First-principles data

Mg$_{4}$PbSiO$_{8}$ (space group No. 156) by MACE-MPA-0+D3(BJ) (machine-learned potential) → volume per atom 12 Å^3/atom